Computed values

## V$_{12}$CoAl$_{3}$ (space group Pmmm, no. 47)
r2SCAN+rVV10 results
work of adhesion to Zn(0001) (r2SCAN+rVV10): 3.54 J/m2

## Ni$_{2}$N (dinickel nitride) (space group P4/mmm, no. 123)
r2SCAN+rVV10 results
work of adhesion to Zn(0001) (r2SCAN+rVV10): 1.86 J/m2

## HgNi$_{2}$S$_{3}$ (space group P-3m1, no. 164)
r2SCAN+rVV10 results
work of adhesion to Zn(0001) (r2SCAN+rVV10): 1.01 J/m2
r2SCAN+rVV10 interfacial energy with Zn(0001): 0.14 J/m2
wetting ratio with the zinc (0001) surface calculated using r2SCAN with the rVV10 van der Waals correction: 0.848

## Mn$_{4}$FeGe$_{3}$ (space group P-31m, no. 162)
r2SCAN+rVV10 results
work of adhesion to Zn(0001) (r2SCAN+rVV10): 1.82 J/m2